Computed values

DFT-LDA run on Y3CuAl3Ge2 [P-62m], (10-10) surface, 6.0 Å film (remark: doubtful: it includes the strain energy of another functional's geometry) finished: specific surface energy = 1.4 J m⁻²
HSE06 hybrid DFT run on SrLa5Ag6 [Cmmm] (remark: doubtful: it includes the strain energy of another functional's geometry) finished: heat of formation = -0.3 eV per atom